DFT results

| Formula | System | Functional | Remark | Thermochemical threshold energy at 0 K [eV] |
|---|---|---|---|---|
| gas-phase ion-pair formation e⁻ + SbCl2(NMe2) → SbCl2⁻ + NMe2⁺ + e⁻ | - | CCSD(T)//ωB97X-D3(BJ) | not checked against measurements; a ground state's spin is unsure; the ion is taken intact, though it has a lower isomer | 9.53 |
| gas-phase dissociative ionization e⁻ + HfF2(NMe2) → HfF2 + NMe2⁺ + 2 e⁻ | - | r2SCAN-D4//ωB97X-D3(BJ) | not checked against measurements; the spin-orbit correction may lower a closed shell slightly too much; a ground state's spin is unsure; the ion is taken intact, though it has a lower isomer | 12.65 |
| the gas-phase dissociative ionization e⁻ + 4-ClC6H4NH2 → C6H5ClN (SMILES [NH]c1ccc(Cl)cc1) + H⁺ + 2 e⁻ | parent molecule: 4-chloroaniline | CCSD(T)//ωB97X-D3(BJ) | - | 17.47 |
| gas-phase DEA pathway of Mg(CF3)2 with Mg(CF3)⁻ as the ionic fragment and CF3 as the neutral fragment | - | ωB97M-V//ωB97X-D3(BJ) | not checked against measurements | 1.26 |
| reaction GeCl2(OH)2(g) + e⁻ → GeCl(OH)2⁻(g) + Cl(g) | - | PBE0-D3(BJ)//ωB97X-D3(BJ) | not checked against measurements | 0.97 |
| dissociative attachment process e + COBr → Br⁻ + CO in the gas phase | - | r2SCAN-D4//ωB97X-D3(BJ) | not checked against measurements | -2.99 |
| dissociative electron capture by Mn(OH) to form Mn + OH⁻ in the gas phase | - | B2GP-PLYP-D3(BJ)//ωB97X-D3(BJ) | not checked against measurements | 1.47 |
| dipolar dissociation (DD) channel e⁻ + Sb(NH2)2 → [NH2]⁻ + [Sb(NH2)]⁺ + e⁻ (gas phase) | - | ωB97M-V//ωB97X-D3(BJ) | not checked against measurements | 9.26 |
| gas-phase dissociative ionization e⁻ + Co(MeCp)H → Co(MeCp)⁺ + H + 2 e⁻ | - | B2GP-PLYP-D3(BJ)//ωB97X-D3(BJ) | not checked against measurements | 9.54 |
| formation of the AlHCl⁺/F⁻ ion pair in electron collisions with free AlHFCl molecules | - | B2GP-PLYP-D3(BJ)//ωB97X-D3(BJ) | not checked against measurements | 10.74 |
| the gas-phase dissociative ionization e⁻ + LiCp → Li⁺ + Cp + 2 e⁻ | - | r2SCAN-D4//ωB97X-D3(BJ) | not checked against measurements | 8.86 |
| gas-phase dissociative ionization e⁻ + BMe(OMe)2 → B(OMe)2⁺ + CH3 + 2 e⁻ | - | B2GP-PLYP-D3(BJ)//ωB97X-D3(BJ) | not checked against measurements | 10.33 |
| gas-phase dissociative electron attachment e⁻ + GeH2(tBu) → GeH2⁻ + tBu | - | PBE0-D3(BJ)//ωB97X-D3(BJ) | not checked against measurements | 0.63 |
| gas-phase dissociative electron attachment e⁻ + MoCp(NH2) → MoCp + NH2⁻ | - | ωB97M-V//ωB97X-D3(BJ) | not checked against measurements | 3.58 |
| the gas-phase dissociative ionization e⁻ + GeHF → GeH⁺ + F + 2 e⁻ | - | B2GP-PLYP-D3(BJ)//ωB97X-D3(BJ) | not checked against measurements | 13.00 |
| gas-phase DEA pathway of MgCl(NCO) with MgCl⁻ as the ionic fragment and NCO as the neutral fragment | - | r2SCAN-D4//ωB97X-D3(BJ) | not checked against measurements | 3.16 |
| gas-phase EI fragmentation pathway TiCl3(NH3) + e⁻ → TiCl2(NH3) + Cl⁺ + 2e⁻ | - | PBE0-D3(BJ)//ωB97X-D3(BJ) | not checked against measurements | 17.42 |
| the gas-phase dissociative ionization e⁻ + IrCp(CO)(NMe3) → IrCp(NMe3)⁺ (rearranged) + CO + 2 e⁻ | - | r2SCAN-D4//ωB97X-D3(BJ) | not checked against measurements | 8.42 |
| ionizing electron–BCl2(AsH3) collision in the gas phase that yields the BCl2 cation, a neutral AsH3 fragment and 2 free electrons | - | r2SCAN-D4//ωB97X-D3(BJ) | not checked against measurements | 7.94 |
| gas-phase dissociative ionization e⁻ + CH2OMe → OCH3⁺ (rearranged) + CH2 + 2 e⁻ | parent molecule: methoxymethyl radical | r2SCAN-D4//ωB97X-D3(BJ) | not checked against measurements | 11.34 |
| gas-phase dissociative ionization e⁻ + GeCl3(Me-amd) → GeCl3 + Me-amd⁺ (rearranged) + 2 e⁻ | Me-amd: N,N'-dimethylacetamidinato | ωB97M-V//ωB97X-D3(BJ) | not checked against measurements | 11.48 |
| gas-phase ion-pair formation e⁻ + GeMe3(NEt2) → GeMe3⁻ + NEt2⁺ (rearranged) + e⁻ | - | ωB97M-V//ωB97X-D3(BJ) | not checked against measurements | 7.05 |
| gas-phase dissociative ionization e⁻ + BCl2(dmp) → BCl(dmp)⁺ + Cl + 2 e⁻ | dmp: 3-dimethylaminopropyl | r2SCAN-D4//ωB97X-D3(BJ) | not checked against measurements | 9.62 |
| the gas-phase dissociative electron attachment e⁻ + IrI2 → IrI + I⁻ | - | B2GP-PLYP-D3(BJ)//ωB97X-D3(BJ) | not checked against measurements | -0.11 |
| gas-phase dissociative ionization e⁻ + AlEt2Cl → AlEt2 + Cl⁺ + 2 e⁻ | - | ωB97M-V//ωB97X-D3(BJ) | not checked against measurements | 18.35 |
| reaction SiH3Cl(g) + e⁻ → SiH2Cl⁺(g) + H(g) + 2e⁻ | - | B2GP-PLYP-D3(BJ)//ωB97X-D3(BJ) | not checked against measurements | 11.63 |
| SiCl3⁻ formation from Si(SiCl3)Cl by gas-phase DEA with loss of neutral SiCl | - | B2GP-PLYP-D3(BJ)//ωB97X-D3(BJ) | not checked against measurements | -0.31 |
| gas-phase dissociative ionization e⁻ + RuCpH(CO)2 → RuCpH(CO) + CO⁺ + 2 e⁻ | - | PBE0-D3(BJ)//ωB97X-D3(BJ) | not checked against measurements | 16.59 |
| gas-phase dissociative ionization e⁻ + TeMe → Te⁺ + CH3 + 2 e⁻ | - | PBE0-D3(BJ)//ωB97X-D3(BJ) | not checked against measurements | 11.28 |
| dissociative electron attachment to gas-phase N2F2 yielding NF⁻ + NF | parent molecule: difluorodiazene | CCSD(T)//ωB97X-D3(BJ) | not checked against measurements | 3.73 |
| gas-phase dissociative electron attachment e⁻ + AgCl(PMe3) → Ag(PMe3) + Cl⁻ | - | B2GP-PLYP-D3(BJ)//ωB97X-D3(BJ) | not checked against measurements | 1.03 |
| reaction CrO2F2(g) + e⁻ → CrOF2⁻(g) + O(g) | - | CCSD(T)//ωB97X-D3(BJ) | not checked against measurements; a large triples correction | 2.27 |